{"compound": "Lu2B2O4SeS", "space_group": "Cm, #8", "method": "DFT (LDA)", "remark": "doubtful: it includes the strain energy of another functional's geometry", "E_f [eV/atom]": -2.67}